Computed values

Calculations on tetragonal Cu₂NiPt (I4/mmm, no. 139) with EAM (force field) (remark: without LO-TO splitting) yield a maximum zone-center phonon frequency (no LO-TO splitting) of 277 cm⁻¹.

With r2SCAN, we obtain for B2 AlCo (Pm-3m, no. 221) (remark: without LO-TO splitting) a maximum zone-center phonon frequency (no LO-TO splitting) of 348 cm⁻¹.

Calculations on InAl2P3 (I-4m2) with PBEsol (remark: without LO-TO splitting) yield a maximum zone-center phonon frequency (no LO-TO splitting) of 428 cm⁻¹.

Calculations on tetragonal AlGa₂N₂P (I-4m2, no. 119) with SevenNet-0 (machine-learned potential) (remark: without LO-TO splitting) yield a maximum zone-center phonon frequency (no LO-TO splitting) of 540 cm⁻¹.